With HISS, we obtain for Zn on Al's site near the interface of amorphous Al2O3 on amorphous InGaZnO4 (5.0 Å into the amorphous Al2O3 from interface 1, at a site bonded to 5 O) (remark: one site in one model; shallow levels aren't counted) a most stable defect charge state with the Fermi energy at the amorphous InGaZnO$_4$ valence-band edge of 1 e and a thermodynamically stable charge state for E$_F$ at the a-InGaZnO$_4$ CBM of -1 e. Calculations on Al on Ga's site near the interface of amorphous HfO2 on amorphous InGaZnO4 (2.9 Å into the amorphous InGaZnO4 from interface 1) with HSE06 (remark: one site in one model; shallow levels aren't counted) yield a most stable defect charge state with the Fermi energy at the amorphous InGaZnO$_4$ valence-band edge of 2 e and a thermodynamically stable charge state for E$_F$ at the a-InGaZnO$_4$ CBM of 0.00 e.